Simulation summary

According to r2SCAN+rVV10, a vacuum-separated HfO2 (100) slab containing 6 cation planes and constructed from the antipolar orthorhombic structure (space group Pbca) (hkl for a 10.0 × 5.2 × 5.0 Å cell, ε_biax = +1.5%, bare) (remark: not checked against measurements; it may have no barrier to the lower form; only metastable; the k-mesh can miss a band edge) has an ionisation energy (mean of both faces) of 7.44 eV, an electron affinity (mean of both faces) of 3.23 eV and a calculated band gap (counting any surface states) of 4.21 eV.

At the r2SCAN+rVV10 level, a free-standing (110) slab of polar orthorhombic (Pca21) ZrO2 with 8 cation layers (polar axis along c, 3 H2O adsorbed on each surface per 37 Å² cell) (remark: not checked against measurements; sensitive to the arrangement of H; the k-mesh can miss a band edge) shows an ionisation energy (mean of both faces) of 5.91 eV, an electron affinity (mean of both faces) of 1.38 eV and a calculated band gap (counting any surface states) of 4.53 eV.

According to HSE06 on r2SCAN+rVV10 geometries, a free-standing (110) film of 6 cation layers cut from tetragonal (P42/nmc) Hf0.5Zr0.5O2 (indexed on a 3.6 × 3.6 × 5.2 Å cell, Hf and Zr in alternate planes, bare) (remark: this method missed its lab check; it may have no barrier to the lower form; only metastable; the k-mesh can miss a band edge) has an ionisation energy (from the bulk band edge, mean of both faces) of 8.89 eV.